Computed values

a periodic (001) heterostructure of alternating SrTiO3 and CaTiO3 perovskite layers (3 and 1 cation planes in turn, stress-free, space group Pmc21) was studied in r²SCAN+rVV10 (remark: not checked against measurements), where its largest oxygen shift from the ideal position equals 0.38 Å.
SrZrO3 perovskite with 2 Nb on Zr sites and 1 strontium vacancy per 8 f.u. (stress-free P1 structure, lowest-energy arrangement identified) was studied in r²SCAN+rVV10 (remark: not checked against measurements), where its largest oxygen shift from the ideal position equals 0.50 Å.
Within r²SCAN+rVV10, (Er, Ta) co-doped rutile TiO2 with 1 Er and 1 Ta on Ti sites in 16 formula units (lowest-energy configuration found, relaxed to zero stress, space group Cm) (remark: not checked against measurements; the rutile cell can't hold a distortion that may lower it) is found to have a largest oxygen shift from the ideal position of 0.27 Å.
Within r²SCAN+rVV10, Pb-doped Sr5Ti4O13 (Ruddlesden-Popper phase, 1 Sr replaced per 2 formula units) (SG P1, stress = 0) (remark: not checked against measurements) is found to have a largest oxygen shift from the ideal position of 0.18 Å.